Computed values

| crystal | space group | system | functional | remark | defect formation energy [eV] |
|---|---|---|---|---|---|
| MgAg$_2$TeSe$_4$ | #74 | neutral magnesium vacancy (VMg), 32-atom supercell, referenced to the pure elements | DFT (r2SCAN) | - | 3.36 |
| Ga7AlP8 | Pm | neutral Ga vacancy (site 1 of 5), 32-atom cell, from the pure elements | PET-OMat-S+D3(BJ) (machine-learned potential) | - | 4.51 |
| In3Ga4AsSb6 | Cm | neutral In-on-Sb antisite (site 3 of 6), 42-atom cell, from the pure elements | SevenNet-0 (machine-learned potential) | - | 0.69 |
| ScZrIrAg | F-43m | neutral Ag vacancy, 32-atom cell, from the pure elements | r²SCAN+SOC | doubtful: it includes the strain energy of another functional's geometry | 0.08 |
| Pb7SnS6Se2 | P-1 | neutral Pb vacancy (next to 3 S and 3 Se), 32-atom cell, from the pure elements | SevenNet-l3i5 (machine-learned potential) | - | 1.28 |
| HgZnSeTe | #156 | neutral interstitial tellurium (Te$_\text{i}$), 32-atom supercell, referenced to the pure elements | DFT (r2SCAN) | - | 3.21 |
| ordered ZnS$_{0.1}$Te$_{0.9}$ | #1 | neutral tellurium vacancy (VTe) (site 6 of 9), 40-atom supercell, referenced to the pure elements | hybrid DFT (HSE06) | - | 3.22 |
| La$_7$Ir$_3$ | #186 | neutral hydrogen interstitial defect (H$_\text{i}$), supercell of 40 atoms, under lanthanum-rich conditions | r²SCAN+SOC | doubtful: it includes the strain energy of another functional's geometry | -0.90 |